1. monoclinic SnPb3MgS5 [#8], neutral point defect Mg_{i}, 30-atom simulation cell: HSE largest shift of a host atom 1.845 Å
2. hexagonal Ti4C2SbP [#187], point defect Pb_{Sb}, 1 out of 4: HSE density of states within about 0.4 eV of the Fermi level 0.349 states/eV per atom
3. monoclinic Cu2YO4 [#15], point defect Ag_{Cu}, 1 out of 8: GGA-PBEsol (remark: doubtful: it relaxed to a cell whose proportions differ from the given one's by over 8%) density of states within about 0.4 eV of the Fermi level 0.387 states/eV per atom, spin polarisation near the Fermi level 24.20 %, net spin moment of the cell 3.443 μB, largest spin moment on one atom 0.310 μB
4. Au2CuSn [R3m], Zn substituting for Au (11-fold site), 12.5% Zn: HISS density of states within about 0.4 eV of the Fermi level 0.264 states/eV per atom
5. monoclinic SnAl2Co8Mn4Si [#12]: HSE (remark: doubtful) formation energy -0.28 eV/atom
6. monoclinic TiBaS4(001) surface [#15], 13.9 Å slab: HSE computed band gap 2.29 eV
7. monoclinic ZnCdMgS3 [#8], neutral point defect V_{Cd}, 36-atom simulation cell: r2SCAN+rVV10 net spin moment of the cell 2 μB, largest spin moment on one atom 0.359 μB
8. orthorhombic WNbS3Te [#25]: rVV10 density of states within about 0.4 eV of the Fermi level 0.489 states/eV per atom